Simulation summary

According to r2SCAN+rVV10, bilayer ThTe3 (remark: this method failed a lab check: work of separation) has a work of separation of 0.290 J/m². According to r2SCAN+rVV10 with HSE06 band edges, BiBrTe on GaS (remark: this method failed a lab check: barrier for holes) has a hole barrier from the lower sheet into the upper of -0.903 eV. According to r2SCAN+rVV10, Fm-3m SrS(100) on Fm-3m RbH(100) has a work of separation of 0.602 J/m², a shortest distance across of 2.83 Å and an interface dipole of 1.82 eV. According to r2SCAN+rVV10 with HSE06 band edges, the HfSiO4(101)/Tl(0001) interface has an electron barrier of 3.25 eV. According to r2SCAN+rVV10 with HSE06 band edges, the orthorhombic SrBi2Ta2O9(110)/tetragonal ZnGeAs2(101) heterojunction, coincidence cell 3 has a valence offset (film less substrate) of -3.31 eV and a conduction offset (film less substrate) of -0.594 eV. According to HSE06 with r2SCAN's spin-orbit shift, a MoSi2N4/GaSe heterobilayer has a calculated lower sheet's gap of 2.98 eV and a calculated upper sheet's gap of 2.40 eV. At the HSE06 with r2SCAN's spin-orbit shift level, a WSeS/MoTeSe heterobilayer shows a calculated lower sheet's gap of 1.59 eV and a calculated upper sheet's gap of 1.90 eV. According to r2SCAN+rVV10 with HSE06 band edges, P-3m1 La2O3(01-11) on Fd-3m Ge(111), fit 2 has a valence offset (film less substrate) of -3.44 eV and a conduction offset (film less substrate) of 1.17 eV. At the r2SCAN+rVV10 level, the tetragonal Na2HgO2(001)/cubic Si(100) interface shows a work of separation of 1.83 J/m², a shortest distance across of 1.59 Å and an interface dipole of -1.03 eV. At the r2SCAN+rVV10 with HSE06 band edges level, P63/mmc Ti(0001) on I-4m2 KGa3(110) (remark: this method failed a lab check: a barrier's change between two metals on one substrate) shows an electron barrier of 0.550 eV and a hole barrier of -0.0313 eV. At the r2SCAN+rVV10 level, the cubic Nb3Au(100)/cubic ScAs(100) interface shows a work of separation of 2.38 J/m², a shortest distance across of 2.56 Å and a contact potential of 0.210 eV. According to r2SCAN+rVV10, the cubic RbCl(110)/cubic GaAs(110) interface has a work of separation of 0.267 J/m², a shortest distance across of 2.32 Å and an interface dipole of -1.35 eV.